DFT results

Within AM05, Ca2CdCuO4 (No. 65) (remark: doubtful: it includes the strain energy of another functional's geometry) is found to have a mixing energy relative to CaCuO2 and CaCdO2 in the P4/mmm structure of -9.901 meV/atom.